Computed values

rev-vdW-DF2 gives SiFI3 adsorbed on Si-terminated IrSi(011) (axes b < a < c) (remark: some starts fell apart, so it may be short-lived) a shortest adsorbate-to-substrate I–Ir bond distance of 3.04 Å, a d(F–Si) in the adsorbate of 1.60 Å and a longest intra-adsorbate Si-I bond length of 2.49 Å.